Calculated properties

According to DFT (r2SCAN), tetragonal tin silicide SnSi5 (I-4m2) (+3% uniaxial strain along [001], other dimensions held) has a strain energy Es of 8.826 meV/atom and an axial stress under uniaxial loading (tensile positive) of 4.201 GPa.
At the DFT (r2SCAN) level, two-layer pseudowollastonite (CaO3Si) (C2/c) (+2% biaxial strain in the (001) plane, other dimensions held) shows a strain energy Es of 5.650 meV/atom and an average in-plane stress (σxx + σyy)/2 (tensile > 0) of 3.275 GPa.
According to PET-OMAD-S (machine-learned potential), orthorhombic ordered Ga0.75Al0.25P0.5As0.5 (Fmm2) (+1.8% shear strain between [010] and [001]) has a strain energy Es of 1.182 meV/atom and a stress in shear of 0.966 GPa.
At the MS0 level, rhombohedral BaF6Si (R-3m) (+3% uniaxial strain along [0001], other dimensions held) shows a strain energy Es of 2.940 meV/atom and an axial stress under uniaxial loading (tensile positive) of 3.118 GPa.
At the DFT (r2SCAN) level, GaAl5SbAs5 (P3m1) (-4.5% biaxial strain in the (0001) plane) shows a strain energy Es of 53.92 meV/atom and an average in-plane stress (σxx + σyy)/2 (tensile > 0) of -8.573 GPa.
According to PBEsol+D3(BJ), tetragonal lithium thallium aluminum selenide Li2TlAlSe4 (I-4) (-2% biaxial strain in the (001) plane) has a strain energy Es of 2.023 meV/atom and an average in-plane stress (σxx + σyy)/2 (tensile > 0) of -0.697 GPa.
At the hybrid DFT (HSE06) level, hexagonal copper zinc arsenide CuZnAs (P6_3mc) (+1.6% biaxial strain in the (11-20) plane) shows a strain energy Es of 3.195 meV/atom and an average in-plane stress (σxx + σyy)/2 (tensile > 0) of 1.694 GPa.
At the PET-OMAD-S (machine-learned potential) level, rhombohedral CuGeSbTe (R3m) (+1.2% shear strain between [0001] and [11-20]) shows a strain energy Es of 0.245 meV/atom and a stress in shear of 0.232 GPa.
According to PET-OMat-S (machine-learned potential), ScAuO2 (P63/mmc) (+0.5% biaxial strain in the (0001) plane) has a strain energy Es of 0.383 meV/atom and an average in-plane stress (σxx + σyy)/2 (tensile > 0) of 0.863 GPa.
According to PET-OMat-S+D3(BJ) (machine-learned potential), tetragonal magnesium zinc oxide Mg2ZnO3 (I4/mmm) (-0.8% uniaxial strain along [001]) has a strain energy Es of 0.428 meV/atom and an axial stress under uniaxial loading (tensile positive) of -1.840 GPa.
At the DFT (PBEsol) level, rhombohedral ordered MgIn1.5Ga0.5O4 (R-3m) (-1.2% biaxial strain in the (11-20) plane) shows a strain energy Es of 2.812 meV/atom and an average in-plane stress (σxx + σyy)/2 (tensile > 0) of -3.078 GPa.
At the rev-vdW-DF2 level, hexagonal BN (P-6m2) (-3% uniaxial strain along [1-100]) shows a strain energy Es of 21.89 meV/atom and an axial stress under uniaxial loading (tensile positive) of -26.47 GPa.
At the SevenNet-l3i5+D3(BJ) (machine-learned potential) level, tetragonal lead tantalum oxide PbTa2O6 (P4/mmm) (+2.25% uniaxial strain along [001], other dimensions held) shows a strain energy Es of 7.212 meV/atom and an axial stress under uniaxial loading (tensile positive) of 6.928 GPa.
According to DFT (PBEsol), trigonal magnesium cadmium zinc oxide Mg2CdZn3O6 (P3m1) (+1.6% biaxial strain in the (10-10) plane, other dimensions held) has a strain energy Es of 6.080 meV/atom and an average in-plane stress (σxx + σyy)/2 (tensile > 0) of 5.805 GPa.
At the r2SCAN+D4 level, tetragonal AgAlS4Si (I-4) (-0.5% biaxial strain in the (001) plane) shows a strain energy Es of 0.123 meV/atom and an average in-plane stress (σxx + σyy)/2 (tensile > 0) of -0.182 GPa.
At the rVV10 level, trigonal Hf2SSe5Zr (P3m1) (-1.5% uniaxial strain along [11-20], other dimensions held) shows a strain energy Es of 2.106 meV/atom and an axial stress under uniaxial loading (tensile positive) of -1.805 GPa.